Computed values

According to r²SCAN, Li3Dy2TmSe6 in C2/m (remark: 4f levels left out) has a convex hull distance ΔE_hull of 0.0 meV atom⁻¹ and a density of 5.98 g cm⁻³.
According to r²SCAN, rhombohedral La6Rh2IrN in No. 146 has a DOS(E_F) of 0.37 per eV per atom.